First-principles data

compound; case; theory; N↑ − N↓ in the atom's Voronoi cell [electrons]
monoclinic hafnium(IV) oxide; (Sc(Hf) + W(Hf)) complex, charge -1, spin 1, about C1 symmetry, nucleus: Hf with 7 O at 2.04 to 2.25 Å, 3.42 Å from the atom with the most spin; PBEsol on HSE06 geometries; 0.012
β-trisilicon tetranitride; Ir(i), charge 0, spin 1/2, about C1 symmetry, nucleus: Si with 4 N at 1.73 to 1.75 Å, 3.18 Å from the atom with the most spin; DD-PBE0 on HSE06 geometries; 0.000